Simulation summary

crystal	symmetry	system	functional	remark	result
Al₅BO	C2	-	r2SCAN	-	N(E) within ~0.4 eV of EF 0.091 states/eV per atom; excess enthalpy over a mechanical mixture of R-3m B₆O and R-3m Al₆O 106.4 meV/atom
orthorhombic iron ditelluride	-	v(Fe)[0] defect, 24 atoms per supercell	PBE	doubtful	cell spin magnetic moment 0.622 μ_B
boron nitride	P-6m2	atomically thin sheet, 2-layer stack	r2SCAN+rVV10	doubtful	valence band maximum below the vacuum level 6.09 eV
Nb₆InPb	Pm-3	-	PBEsol	-	mean atomic volume 18.4 Å³/atom